First-principles data

Compound & Case & Theory & Remark & Result \\
\hline
fluorinated monoclinic HfO₂(1̄11) surface (18.3 F/nm²) & C atom (bonded to H, 2 C and Mg; C-C 1.39 to 1.49 Å, C-Mg 2.28 Å) of intact adsorbed MgCp2, at a coverage of 0.76/nm² & HSE06 ΔSCF on r2SCAN+rVV10 geometries & its lab check passed, but had no case like this; the surface is metastable, as it has a lower form; partly dissociated, with a bond stretched by over 18%; a bond of the surface opens & core-level C 1s binding energy (from the vacuum level of the adsorbate-free surface, calibrated to one measured line) 291.13 eV \\
pristine C54 TiSi₂(001) & C atom (bonded to H, 2 C and Zr; one of 5 alike) of intact adsorbed ZrCp(NMe2)3, at a coverage of 0.64/nm² & RPBE ΔSCF on r2SCAN+rVV10 geometries & its lab check passed, but had no case like this; the thin slab distorts; the surface is metastable, as it has a lower form; at best metastable, as a reacted form is lower; a charge-transfer final state, so the main line may lie higher & core-level C 1s binding energy (from the Fermi level, calibrated to one measured line) 285.18 eV \\